First-principles data

Crystal & Case & Functional & Remark & Vertical trap level ET − EV(a-ZrO2) for charge +1 → +2 [eV] & Energy gained by relaxing the defect in charge state +2 from the geometry of charge state +1 [eV] & Configuration coordinate displacement ΔQ for the +2/+1 transition [amu^½ Å] \\
\hline
near-interface oxygen vacancy in a-ZrO2/a-Al2O3 & at a depth of 1.9 Å in amorphous Al2O3 from interface 1, 3-fold coordinated by Al & HSE06 & one site in one model; one charge is only metastable; the glass itself may hold the carrier; includes a wider rearrangement of the stack; not converged with the cell's size; a lower structure may be missing; this method missed its lab check; includes rebonding & 0.89 & 5.12 & 22.4 \\